Simulation summary

ordered InAlSe₁.₅Te₁.₅, ultrathin sheet
functional: HSEsol
calculated maximum bandgap in the neighbourhood of the Fermi energy: 0.717 eV
calculated E_gap (HOMO-LUMO): 0.717 eV

ordered Ge₀.₂₅Si₀.₇₅O₂ (space group Cmmm), neutral vacancy on the oxygen sublattice (site 2 of 3), 24 atoms per supercell
functional: PBEsol
calculated maximum bandgap in the neighbourhood of the Fermi energy: 2.876 eV
calculated E_gap (HOMO-LUMO): 2.876 eV